Simulation summary

Q: What does evGW0@r2SCAN give for C7H3ClN2O2 (space group P-1, triclinic) (at p = 1.5 GPa)?
A: The calculated lowest direct band-gap energy E_dir is 5.916 eV.